* TiTaNb6 (space group Amm2, No. 38): SevenNet-0 (machine-learned potential) atomic volume 18.1 Å³/atom
* Ca2Bi3 (space group C2/m, No. 12): BEEF-vdW atomic volume 34.0 Å³/atom
* Hf3GeO8 (space group P-43m, No. 215): PET-OMAD-S (machine-learned potential) atomic volume 10.5 Å³/atom
* RbKZnO2 (space group I4mm, No. 107): DFT-LDA atomic volume 20.2 Å³/atom